Computed values

## orthorhombic SiP2 in No. 62
r²SCAN+rVV10 results
K/μ: 1.31
speed of longitudinal sound waves: 5.19 km s⁻¹
shear wave velocity: 3.19 km s⁻¹
Debye sound velocity vD: 3.52 km s⁻¹
Debye characteristic temperature: 383 K
minimum lattice contribution to the thermal conductivity: 0.86 W/m·K

## CoSbS2 in R-3m
r²SCAN results
remark: metallic, and in good metals electrons carry most of the heat
K/μ: 3.17
speed of longitudinal sound waves: 5.00 km s⁻¹
shear wave velocity: 2.36 km s⁻¹
Debye sound velocity vD: 2.65 km s⁻¹
Debye characteristic temperature: 296 K
minimum lattice contribution to the thermal conductivity: 0.76 W/m·K

## Sc2Mg3In in No. 69
r²SCAN results
remark: metallic, and in good metals electrons carry most of the heat
K/μ: 1.42
speed of longitudinal sound waves: 5.58 km s⁻¹
shear wave velocity: 3.36 km s⁻¹
Debye sound velocity vD: 3.71 km s⁻¹
Debye characteristic temperature: 390 K
minimum lattice contribution to the thermal conductivity: 0.85 W/m·K

## FeNiSi in No. 194
r²SCAN results
remark: metallic, and in good metals electrons carry most of the heat
K/μ: 3.18
speed of longitudinal sound waves: 6.24 km s⁻¹
shear wave velocity: 2.94 km s⁻¹
Debye sound velocity vD: 3.31 km s⁻¹
Debye characteristic temperature: 441 K
minimum lattice contribution to the thermal conductivity: 1.4 W/m·K

## InAlS2 in No. 12
r²SCAN+rVV10 results
K/μ: 1.62
speed of longitudinal sound waves: 4.13 km s⁻¹
shear wave velocity: 2.40 km s⁻¹
Debye sound velocity vD: 2.66 km s⁻¹
Debye characteristic temperature: 272 K
minimum lattice contribution to the thermal conductivity: 0.58 W/m·K

## VFeNiGa in I-4m2
r²SCAN results
remark: metallic, and in good metals electrons carry most of the heat
K/μ: 2.28
speed of longitudinal sound waves: 6.03 km s⁻¹
shear wave velocity: 3.17 km s⁻¹
Debye sound velocity vD: 3.54 km s⁻¹
Debye characteristic temperature: 461 K
minimum lattice contribution to the thermal conductivity: 1.3 W/m·K

## YAu4Si2 in No. 65
r²SCAN results
remark: metallic, and in good metals electrons carry most of the heat
K/μ: 3.91
speed of longitudinal sound waves: 3.71 km s⁻¹
shear wave velocity: 1.62 km s⁻¹
Debye sound velocity vD: 1.83 km s⁻¹
Debye characteristic temperature: 207 K
minimum lattice contribution to the thermal conductivity: 0.56 W/m·K

## Sc(HCO2)3 in No. 167
r²SCAN+rVV10 results
K/μ: 2.28
speed of longitudinal sound waves: 4.31 km s⁻¹
shear wave velocity: 2.27 km s⁻¹
Debye sound velocity vD: 2.54 km s⁻¹
Debye characteristic temperature: 342 K
minimum lattice contribution to the thermal conductivity: 1.0 W/m·K

## V3Ru3Pt2 in No. 47
r²SCAN results
remark: metallic, and in good metals electrons carry most of the heat
K/μ: 1.78
speed of longitudinal sound waves: 5.93 km s⁻¹
shear wave velocity: 3.36 km s⁻¹
Debye sound velocity vD: 3.74 km s⁻¹
Debye characteristic temperature: 463 K
minimum lattice contribution to the thermal conductivity: 1.2 W/m·K

## Sc3AgZn8 in No. 156
r²SCAN results
remark: metallic, and in good metals electrons carry most of the heat
K/μ: 1.86
speed of longitudinal sound waves: 4.94 km s⁻¹
shear wave velocity: 2.76 km s⁻¹
Debye sound velocity vD: 3.08 km s⁻¹
Debye characteristic temperature: 363 K
minimum lattice contribution to the thermal conductivity: 0.91 W/m·K

## InGa3Sb4 in No. 215
r²SCAN+rVV10 results
K/μ: 1.73
speed of longitudinal sound waves: 4.08 km s⁻¹
shear wave velocity: 2.33 km s⁻¹
Debye sound velocity vD: 2.59 km s⁻¹
Debye characteristic temperature: 248 K
minimum lattice contribution to the thermal conductivity: 0.50 W/m·K

## NiCrSe4 in No. 12
r²SCAN+rVV10 results
remark: metallic, and in good metals electrons carry most of the heat
K/μ: 3.01
speed of longitudinal sound waves: 3.39 km s⁻¹
shear wave velocity: 1.62 km s⁻¹
Debye sound velocity vD: 1.83 km s⁻¹
Debye characteristic temperature: 202 K
minimum lattice contribution to the thermal conductivity: 0.51 W/m·K

## La2CoAuN in P4/mmm
r²SCAN results
remark: metallic, and in good metals electrons carry most of the heat
K/μ: 2.41
speed of longitudinal sound waves: 4.21 km s⁻¹
shear wave velocity: 2.18 km s⁻¹
Debye sound velocity vD: 2.44 km s⁻¹
Debye characteristic temperature: 265 K
minimum lattice contribution to the thermal conductivity: 0.64 W/m·K

## Sc5BSe4 in No. 87
r²SCAN results
remark: metallic, and in good metals electrons carry most of the heat
K/μ: 1.45
speed of longitudinal sound waves: 5.86 km s⁻¹
shear wave velocity: 3.51 km s⁻¹
Debye sound velocity vD: 3.88 km s⁻¹
Debye characteristic temperature: 430 K
minimum lattice contribution to the thermal conductivity: 0.99 W/m·K

## TmFeO3 in P63cm
r²SCAN+U results
K/μ: 2.22
speed of longitudinal sound waves: 6.21 km s⁻¹
shear wave velocity: 3.30 km s⁻¹
Debye sound velocity vD: 3.68 km s⁻¹
Debye characteristic temperature: 478 K
minimum lattice contribution to the thermal conductivity: 1.4 W/m·K
experiment: TmFeO3 (Pnma): longitudinal speed of sound = 6.2 km/s (from domain-wall velocity anomaly), transverse speed of sound = 3450 m/s (from domain-wall velocity plateau)

## SrCdGeS4 in No. 40
r²SCAN+rVV10 results
K/μ: 1.86
speed of longitudinal sound waves: 4.27 km s⁻¹
shear wave velocity: 2.39 km s⁻¹
Debye sound velocity vD: 2.66 km s⁻¹
Debye characteristic temperature: 274 K
minimum lattice contribution to the thermal conductivity: 0.60 W/m·K